Calculated properties

Q: What does r²SCAN+rVV10 give for the band of the antisymmetric deformation of CH3 bonded to Si (6 modes per cell) at the reacting site after the step SiMe3(NMe2) → SiMe3* + NMe2* on bare α-quartz SiO2(0001) reconstructed with surface Si-O-Si bridges (slab model with a cell area of 1.4 nm²) (remark: not checked against measurements; the product may have lower forms)?
A: The per-cell infrared absorption intensity for light polarized normal to the surface is 7.9 km/mol.

Q: What does rev-vdW-DF2 give for IrCl(CO)3 on Cl-precovered Ir(111) (6.8 Cl/nm²) (periodic surface cell of 1.03 square nanometres)?
A: The q_ads (Bader) is -0.03 e, the work function change upon adsorption, ΔΦ is 0.19 eV and the top harmonic vibrational frequency of the adsorbed species is 2055 cm-1.

Q: What does rev-vdW-DF2 give for an ordered monolayer of the phosphonic acid C12H27O3P (R-PO(OH)2 → RPO3H* + ½ H2, R = dodecyl) on bare CoSi2(111), ending in a Si-Co-Si trilayer (remark: not checked against measurements; a small difference, which magnifies errors; at one density or more, a proton has passed between the heads, so the equation gives their average form; at one density or more, includes a rearrangement of the surface)?
A: The differential reaction energy per molecule from 3.28 to 4.10 molecules/nm² (negative = favorable) is -3.5 eV.

Q: What does r²SCAN ΔSCF on r²SCAN+rVV10 geometries give for a surface Ta atom (bonded to 10 Ta, and to 2 C and 2 O of the adsorbate; level with the adsorbate-free surface's top heavy atom) beside the adsorbed product of the step Ru(dmbd)(CO)3 → Ru(dmbd)(CO)2* + CO* (dmbd = 2,3-dimethylbutadiene) on bare Ta(110) (coverage 0.81 per nm²) (remark: its lab check passed, but had no case like this; the product may have lower forms)?
A: The ΔBE_initial(Ta 4f7/2) vs. substrate peak is 0.87 eV and the Ta 4f7/2 XPS shift due to final-state effects, measured from the substrate's own peak is 0.03 eV.

Q: What does ωB97M-V with measured sublimation enthalpies give for the reaction 1/8 [Al(N(CH3)2)3]2(g) + Cu(P(CH3)3)Cp(g) + 1/4 H2(g) → Cu(s) + 1/4 Al(N(CH3)2)2Cp(g) + 3/4 CpH(g) + P(CH3)3(g) + 1/4 CH3NCH2(g) (remark: this method missed its lab check)?
A: The ΔH_298K for the reaction is 0.32 eV.

Task: estimate the PBEsol on HSE06 geometries result for interstitial W in zinc-blende GaAs (space group F-43m) (charge +3, spin 3/2, about Td symmetry, nucleus: As with 4 Ga at 2.37 to 2.47 Å, 5.06 Å from the atom with the most spin, mean of 4 alike).
Answer: C_Q(⁷⁵As) 73.7 MHz and net spin within the atom's Voronoi cell 0.022 electrons

Q: What does HSE06 on r²SCAN geometries give for cubic SiC (3C, F-43m) with 6.25% of the silicon atoms replaced by oxygen (3.0×10²¹ cm⁻³) (neutral dopant superlattice, r2SCAN cell parameters of the undoped host, mm2 (C_2v) symmetry at the dopant, SOC excluded) (remark: not checked against measurements)?
A: The doped-to-undoped conduction band velocity ratio at the filling level for one electron per dopant, corrected for supercell band folding is 0.87, the unfolded conduction band (CB) weight at the Fermi level for an electron density equal to the dopant density is 70 %, the O contribution to the conduction band at the energy reached by filling it with one electron per dopant is 7.0 % and the percentage contribution of the replaced atom to the undoped conduction band, at the level it would fill to if each dopant gave one electron is 4.7 %.

Q: What does HSE06 give for the Ti–Zn complex (Ti_Al–Zn_Al) in wurtzite aluminum nitride (charge +1, spin 1/2, about Cs symmetry, nucleus: Al with 4 N at 1.87 to 1.91 Å, 1.91 Å from the atom with the most spin) (remark: the isotropic part lacks core polarization)?
A: The isotropic hyperfine parameter a for ²⁷Al is -24.6 MHz and the ²⁷Al dipolar hyperfine coupling b (A_∥ = a_iso + 2b) is 1.28 MHz.

Task: estimate the HSE06 result for As-site Ir (Ir_As) in α-arsenic triselenide (Wyckoff position 4e, coordinated by 3 Se at 2.43 Å on average).
Answer: Ir–Se nearest-neighbour bond length for charge +2 2.43 Å, off-centre displacement of the Ir atom at charge +2 0.91 Å, Ir–Se nearest-neighbour bond length for charge +1 2.40 Å, off-centre displacement of the Ir atom at charge +1 0.81 Å, Ir–Se nearest-neighbour bond length for charge 0 2.43 Å and off-centre displacement of the Ir atom at charge 0 0.72 Å

Q: What does r²SCAN+rVV10 give for an isolated slab with 6 metal-atom layers built from bulk P21/c Hf0.5Zr0.5O2 in the (001) orientation (Hf and Zr in alternate planes, 2×1 cell, bare, doped with 1 Ti for Hf per 53 Å² cell, dopants in the outermost cation layer at the face with the lower vacuum level before doping) (remark: not checked against measurements; includes a lasting rearrangement of the host)?
A: The mean doping-induced bond-vector change in cation layer 1 from the face with the higher pre-doping vacuum level is 0.01 Å, the mean doping-induced bond-vector change in cation layer 2 from the face with the higher pre-doping vacuum level is 0.01 Å, the mean doping-induced bond-vector change in cation layer 3 from the face with the higher pre-doping vacuum level is 0.02 Å, the mean doping-induced bond-vector change in cation layer 4 from the face with the higher pre-doping vacuum level is 0.05 Å, the mean doping-induced bond-vector change in cation layer 5 from the face with the higher pre-doping vacuum level is 0.18 Å and the mean doping-induced bond-vector change in cation layer 6 from the face with the higher pre-doping vacuum level is 0.48 Å.

Q: What does r2SCAN give for Al-site Hf (Hf_Al) in hexagonal Ta2AlC (space group P63/mmc, #194)?
A: The μ(Hf) is 0 μB, the trace of the relaxation volume tensor is 7.5 Å3, the nearest Hf–Ta separation is 2.91 Å and the nearest Hf–Al separation is 3.05 Å.

Q: What does r²SCAN-D4/SMD//B3LYP-D4 give for the aqueous oxidation of the Si-Ge bond of Si(OH)-Ge at a corner of a ten-atom cage cut from silicon and capped with H, as on a (111) face, with Si elsewhere (a cluster model of SiGe) by peracetic acid (3 extra explicit H2O, [etchant] = 1 M, multistep oxidation pathway) (remark: this method missed its lab check; the change with temperature is unreliable; ωB97M-V's barriers for Ge and SiGe are far above those from measured etch rates)?
A: The lg(k/s⁻¹) per bond from Eyring theory at 80 °C and c(etchant) = 1 mol/L is 1.6.